Calculated properties

Meep, on r²SCAN run on Sm₃Mg₄Ga₄ (Immm, #71) finished: wire-grid extinction ratio (ER) at λ = 365 nm = 28.1 dB, transmittance of the wire-grid polariser at a wavelength of 365 nm = 66 %
Meep, on r²SCAN+rVV10 with the gap of VASP's G0W0@r²SCAN run on Co(SO₄)F (P-1, #2), gap: G0W0, wavelength: 365, period: 100, width: 30, height: 150 finished: wire-grid extinction ratio (ER) at λ = 365 nm = 7.5 dB, transmittance of the wire-grid polariser at a wavelength of 365 nm = 64 %
Meep, on r²SCAN run on NaCl-type PaN finished: wire-grid extinction ratio (ER) at λ = 365 nm = 10.4 dB, transmittance of the wire-grid polariser at a wavelength of 365 nm = 77 %
Meep, on r²SCAN run on TbZnAl (P6₃/mmc, #194) finished: wire-grid extinction ratio (ER) at λ = 365 nm = 30.9 dB, transmittance of the wire-grid polariser at a wavelength of 365 nm = 65 %
Meep, on r²SCAN run on ScNi (Pm-3m, #221) finished: wire-grid extinction ratio (ER) at λ = 365 nm = 29.9 dB, transmittance of the wire-grid polariser at a wavelength of 365 nm = 65 %
Meep, on r²SCAN+U with the gap of HSE06 run on alpha-MnMoO₄, gap: HSE06, wavelength: 365, period: 100, width: 30, height: 150 finished: wire-grid extinction ratio (ER) at λ = 365 nm = 0.2 dB, transmittance of the wire-grid polariser at a wavelength of 365 nm = 96 %
Meep, on r²SCAN run on Sc₅Rh₂In₄ (Pbam, #55) finished: wire-grid extinction ratio (ER) at λ = 365 nm = 27.1 dB, transmittance of the wire-grid polariser at a wavelength of 365 nm = 65 %
Meep, on r²SCAN run on zincblende InN finished: wire-grid extinction ratio (ER) at λ = 365 nm = 7.2 dB, transmittance of the wire-grid polariser at a wavelength of 365 nm = 81 %
Meep, on r²SCAN+U with the gap of HSE06 run on In₂V₂O₇ (C2/m, #12) finished: wire-grid extinction ratio (ER) at λ = 365 nm = 10.7 dB, transmittance of the wire-grid polariser at a wavelength of 365 nm = 63 %
Meep, on r²SCAN run on Ni₃Hg₂S₂ (R-3m, #166) finished: wire-grid extinction ratio (ER) at λ = 365 nm = 20.6 dB, transmittance of the wire-grid polariser at a wavelength of 365 nm = 66 %
Meep, on r²SCAN run on BaLaBi (I4/mmm, #139) finished: wire-grid extinction ratio (ER) at λ = 365 nm = 24.7 dB, transmittance of the wire-grid polariser at a wavelength of 365 nm = 66 %
Meep, on PBEsol run on HfAu (P4/nmm, #129), gap: HSE06, wavelength: 365, period: 100, width: 30, height: 150 finished: wire-grid extinction ratio (ER) at λ = 365 nm = 30.1 dB, transmittance of the wire-grid polariser at a wavelength of 365 nm = 67 %
Meep, on r²SCAN run on V₂F₇ (Pbcn, #60), gap: HSE06, wavelength: 365, period: 100, width: 30, height: 150 finished: wire-grid extinction ratio (ER) at λ = 365 nm = 0.7 dB, transmittance of the wire-grid polariser at a wavelength of 365 nm = 92 %
Meep, on r²SCAN+U run on MgVO₃ (Cmcm, #63), gap: own, wavelength: 365, period: 100, width: 30, height: 150 finished: wire-grid extinction ratio (ER) at λ = 365 nm = 0.8 dB, transmittance of the wire-grid polariser at a wavelength of 365 nm = 93 %
Meep, on r²SCAN run on Mg₃Ni₂O₄(O₂) (C2/m, #12), gap: own, wavelength: 365, period: 100, width: 30, height: 150 finished: wire-grid extinction ratio (ER) at λ = 365 nm = 6.7 dB, transmittance of the wire-grid polariser at a wavelength of 365 nm = 77 %
Meep, on r²SCAN run on stannite Cu₂HgSnS₄ finished: wire-grid extinction ratio (ER) at λ = 365 nm = 11.1 dB, transmittance of the wire-grid polariser at a wavelength of 365 nm = 78 %
Meep, on PBEsol run on Tm₆CoBi₂ (P-62m, #189), gap: HSE06, wavelength: 365, period: 100, width: 30, height: 150 finished: wire-grid extinction ratio (ER) at λ = 365 nm = 29.8 dB, transmittance of the wire-grid polariser at a wavelength of 365 nm = 65 %
Meep, on r²SCAN+rVV10 run on MgRhBi (P4₂/mnm, #136) finished: wire-grid extinction ratio (ER) at λ = 365 nm = 27.2 dB, transmittance of the wire-grid polariser at a wavelength of 365 nm = 65 %
Meep, on r²SCAN with the gap of HSE06 run on BaCu₂(AsO₄)₂ (P2₁/c, #14) finished: wire-grid extinction ratio (ER) at λ = 365 nm = 0.0 dB, transmittance of the wire-grid polariser at a wavelength of 365 nm = 96 %
Meep, on r²SCAN run on TiFePd₆ (P4/mmm, #123) finished: wire-grid extinction ratio (ER) at λ = 365 nm = 32.2 dB, transmittance of the wire-grid polariser at a wavelength of 365 nm = 73 %
Meep, on r²SCAN with the gap of HSE06 run on Ag₂HgSnSeS₃ (Cm, #8) finished: wire-grid extinction ratio (ER) at λ = 365 nm = 9.8 dB, transmittance of the wire-grid polariser at a wavelength of 365 nm = 78 %
Meep, on r²SCAN+rVV10 with the gap of G0W0@r²SCAN run on Mg₂Si (Fm-3m, #225), gap: G0W0, wavelength: 365, period: 100, width: 30, height: 150 finished: wire-grid extinction ratio (ER) at λ = 365 nm = 47.5 dB, transmittance of the wire-grid polariser at a wavelength of 365 nm = 62 %
Meep, on r²SCAN run on ScNbGe (P4/nmm, #129) finished: wire-grid extinction ratio (ER) at λ = 365 nm = 31.0 dB, transmittance of the wire-grid polariser at a wavelength of 365 nm = 67 %
Meep, on r²SCAN run on ScIrGe (P-62m, #189) finished: wire-grid extinction ratio (ER) at λ = 365 nm = 35.0 dB, transmittance of the wire-grid polariser at a wavelength of 365 nm = 64 %